Simulation summary

formula & system & method & remark & bond dissociation energy at 0 K [eV] \\
\hline
reaction CF3CH2CF3(g) → CF3CH2CF2(g) + F(g) & parent molecule: 1,1,1,3,3,3-hexafluoropropane & B2GP-PLYP-D3(BJ)//ωB97X-D3(BJ) & not checked against measurements & 5.25 \\
gas-phase dissociation B(OEt) → B + OEt & - & B2GP-PLYP-D3(BJ)//ωB97X-D3(BJ) & not checked against measurements; a structure keeps a stray imaginary mode & 6.21 \\
gas-phase dissociation Zr(OMe)4(CO) → Zr(OMe)4 + CO & - & PBE0-D3(BJ)//ωB97X-D3(BJ) & not checked against measurements & 0.10 \\
the gas-phase dissociation ZnMe(NMe2) → Zn(NMe2) + CH3 & - & PBE0-D3(BJ)//ωB97X-D3(BJ) & not checked against measurements & 3.14 \\